Simulation summary

formula; symmetry; method; real part of the dielectric function at 633 nm; imaginary part of the dielectric function at 633 nm
AlGe; Cm; DFT-r2SCAN; 2.9; 21
SnGeP2; Ima2; DFT-r2SCAN; 7.3; 16
ZrPt5Sb; P4/mmm; DFT-r2SCAN; 19; 30
LaNiAl11; C2/m; DFT-r2SCAN; -26; 28
Hf4ON; I41md; DFT-r2SCAN; 3.0; 13
TiCoSi; P-62m; DFT-r2SCAN; 14; 30
Sr3ZnRhO6; R-3c; DFT-r2SCAN; 3.9; 0.89
La4S3; R-3m; r2SCAN+rVV10; -3.2; 4.4
La2AuGa; P21/m; DFT-r2SCAN; -3.5; 18
DyNiB4; I4/mmm; DFT-r2SCAN; 0.92; 17
Ba2Pd4ZnGa3; P-4m2; DFT-r2SCAN; -8.2; 11
ScIrIn5; P4/mmm; DFT-r2SCAN; -1.0; 25